Calculated properties

Compound & Space group & System & Theory & Result \\
\hline
Cs$_2$MnCl$_5$Br & #107 & spins parallel & HSE12s & maximum spin magnetic moment on a single atom 3.554 Bohr magnetons \\
SrV$_{10}$O$_{15}$ & #64 & +1% uniaxial strain along [010] & PBEsol & maximum spin magnetic moment on a single atom 1.257 Bohr magnetons; energy relative to the unstrained structure 0.848 meV per atom; axial stress under uniaxial loading (tensile positive) 2.113 GPa \\
CdMnSSe & #25 & spins alternating (110) planes & PBEsol & maximum spin magnetic moment on a single atom 3.988 Bohr magnetons; energy referenced to the solution from a ferromagnetic initial guess -263.1 meV per Mn atom \\
NbVSe$_4$ & #6 & - & HSE06+D3(BJ) & maximum spin magnetic moment on a single atom 1.543 Bohr magnetons \\
C12H24MnN6O2S4 & P21/c & at 4 GPa & r²SCAN+rVV10 & maximum spin magnetic moment on a single atom 4.254 Bohr magnetons \\
Ba3MnSb2O6 & P-3m1 & at 6 GPa & HSE06 & maximum spin magnetic moment on a single atom 4.438 Bohr magnetons \\
BiCrCl$_6$ & #5 & spins parallel & LDA+U & maximum spin magnetic moment on a single atom 2.891 Bohr magnetons \\
Cs$_2$CuNiCl$_6$ & #164 & on the lattice of Rb2CuNiCl6 & HSE06 & maximum spin magnetic moment on a single atom 1.642 Bohr magnetons \\
BaLaNiAsO6 & Cm & - & HSE06 & maximum spin magnetic moment on a single atom 1.731 Bohr magnetons \\
VTe & #63 & +1% biaxial strain in the (001) plane & HSE12s & maximum spin magnetic moment on a single atom 2.514 Bohr magnetons \\
KAgCrO3 & Cmcm & - & r2SCAN & maximum spin magnetic moment on a single atom 2.080 Bohr magnetons \\
Mn$_4$C$_3$O & #65 & - & HSEsol & maximum spin magnetic moment on a single atom 3.470 Bohr magnetons \\